r2SCAN+rVV10 predicts that a (100)-oriented orthorhombic Ba2YInTe5 surface (Cmc2_1) (outermost layer a half-occupied layer of Ba2YInTe5, subsurface Ba2YInTe5, from the bulk band edges) has an ionization potential of 4.8 eV.
HSE06 gives a (0001)-oriented hexagonal Ba3NiRu2O9 surface (P6_3/mmc) (outermost layer a half-occupied layer of Ni, subsurface BaO3, from the bulk band edges) an ionization potential of 5.5 eV.
HSE06 gives a (010)-oriented monoclinic Ba2Y2O5 surface (C2/m) (outermost layer Ba2Y2O5, subsurface Ba2Y2O5, from the bulk band edges) an ionization potential of 4.4 eV.
r2SCAN+rVV10 predicts that a (110)-oriented orthorhombic CdBeTe2 surface (Pmc2_1) (outermost layer CdBeTe, subsurface Te, from the bulk band edges) has an ionization potential of 5.2 eV.
HSE06 gives a (13-3)-oriented monoclinic Hg2CdS3 surface (Cc) (outermost layer Hg2CdS3, subsurface Hg2CdS3, from the bulk band edges) an ionization potential of 6.3 eV.
r2SCAN predicts that a (010)-oriented monazite-type yttrium orthophosphate surface (outermost layer a half-occupied layer of O, subsurface O, from the bulk band edges) has an ionization potential of 7.8 eV.
r2SCAN gives a (001)-oriented trirutile LiNbWO6 surface (outermost layer Li, subsurface 2 O, from the bulk band edges) an ionization potential of 6.8 eV.
r2SCAN predicts that a (102)-oriented tetragonal BaAgSF surface (P4/nmm) (outermost layer AgF, subsurface BaS, from the bulk band edges) has an ionization potential of 4.3 eV.
r2SCAN+rVV10 predicts that the (110) surface of LiNO3·3H2O (Cmcm) (ending in half a plane of Li over 2 O, from the bulk band edges) has an ionization potential of 7.5 eV.
r2SCAN+U gives a (10-10)-oriented trigonal MgZnMnF6 surface (P-31c) (outermost layer ZnF2 (out of MgZnF4), subsurface MgF2 (out of MgZnF4) and Mn2F4, from the bulk band edges) an ionization potential of 6.4 eV.
r2SCAN+rVV10 gives a (110)-oriented delta-germanium(IV) sulfide surface (outermost layer a half-occupied layer of S, subsurface GeS, from the bulk band edges) an ionization potential of 6.7 eV.
r2SCAN+U predicts that a (10-1) slab of monoclinic BiMnO(PO4) (P2_1/c) (outermost layer O, subsurface O, O and BiMn, from the bulk band edges) has an ionization potential of 5.5 eV.
r2SCAN predicts that the (10-11) surface of rhombohedral B4C (R-3m) (ending in half a plane of B over C, from the bulk band edges) has an ionization potential of 6.7 eV.
r2SCAN+rVV10 gives a (10-1)-oriented monoclinic KC6HO4Cl2·2H2O surface (P2_1/c) (outermost layer H, subsurface O (out of CO), H (out of CHO2), KHO (out of KHOCl), Cl (out of KHOCl), H, CO, CHO2, CH2OCl, C, C2O, C2O, C, CH2OCl, CO2 (out of CHO2), C (out of CO) and KHOCl, from the bulk band edges) an ionization potential of 5.9 eV.
HSE06 predicts that a (11-20)-oriented hexagonal La3MnAlS7 surface (P6_3) (outermost layer La, subsurface LaS2, from the bulk band edges) has an ionization potential of 4.7 eV.
r2SCAN predicts that a (21-1)-oriented monoclinic Gd11Y5O24 surface (C2) (outermost layer 3 O, subsurface 3 O, 3 O, 3 O and 6 Gd, from the bulk band edges) has an ionization potential of 5.9 eV.
r2SCAN+U predicts that a (010)-oriented double perovskite NiMnIn2O6 surface (outermost layer O, subsurface O and InO, from the bulk band edges) has an ionization potential of 6.5 eV.
r2SCAN+rVV10 gives the (01-1) surface of C18H10N4O4Zn (P-1) (ending in half a plane of C over H, from the bulk band edges) an ionization potential of 6.0 eV.
r2SCAN+rVV10 gives a (100) slab of clausthalite (lead(II) selenide) (outermost layer PbSe, subsurface PbSe, from the bulk band edges) an ionization potential of 4.4 eV.
HSE06 gives a (010)-oriented orthorhombic distrontium cerium oxide surface (Pbam) (outermost layer O, subsurface Sr, from the bulk band edges) an ionization potential of 5.0 eV.
r2SCAN predicts that a (010)-oriented orthorhombic copper tetraborate surface (Cmcm) (outermost layer O, subsurface 2 B (out of B2O4), Cu, 4 O (out of B2O4) and 2 O, from the bulk band edges) has an ionization potential of 6.5 eV.
HSE06 predicts that the (010) surface of LuWO4 (P2/c) (ending in 2 O over Lu, from the bulk band edges) has an ionization potential of 5.4 eV.
r2SCAN+rVV10 gives a (210)-oriented monoclinic SnGeO3 surface (P2_1/c) (outermost layer 2 O, subsurface Sn2Ge2, from the bulk band edges) an ionization potential of 5.7 eV.
HSE06 predicts that a (001)-oriented tetragonal BaAu2Se2 surface (I4_1/amd) (outermost layer a half-occupied layer of Au, subsurface Se, from the bulk band edges) has an ionization potential of 5.0 eV.
r2SCAN gives a (110)-oriented half-Heusler titanium cobalt antimonide surface (outermost layer TiCoSb, subsurface TiCoSb, from the bulk band edges) an ionization potential of 4.6 eV.
r2SCAN+U gives a (101)-oriented tetragonal Ti2VO6 surface (P4_2/mnm) (outermost layer a half-occupied layer of V, subsurface O, from the bulk band edges) an ionization potential of 6.5 eV.
r2SCAN predicts that a (010)-oriented monoclinic Sr3P14 surface (P2_1/c) (outermost layer a half-occupied layer of SrP2, subsurface P, from the bulk band edges) has an ionization potential of 4.5 eV.
HSE06 predicts that a (11-20) slab of trigonal calcium hexafluoroplatinate(IV) (P-31c) (outermost layer F, subsurface 2 F, from the bulk band edges) has an ionization potential of 9.4 eV.
HSE06 gives a (10-11)-oriented rhombohedral Ba3ZnO4 surface (R-3c) (outermost layer a half-occupied layer of O, subsurface Ba, from the bulk band edges) an ionization potential of 4.7 eV.
HSE06 gives the (100) surface of La3SiN4F (Pnma) (ending in NF over 2 La, from the bulk band edges) an ionization potential of 4.5 eV.
HSE06 gives the (10-12) surface of cinnabar (HgS) (P3221) (ending in S over Hg, from the bulk band edges) an ionization potential of 6.5 eV. As measured, HgS (phase not stated) has an ionisation energy of 5.9 eV (photoelectric threshold).
HSE06 predicts that the (110) surface of Al2S3 (I41/amd) (ending in half a plane of Al3S6 over Al, from the bulk band edges) has an ionization potential of 6.9 eV.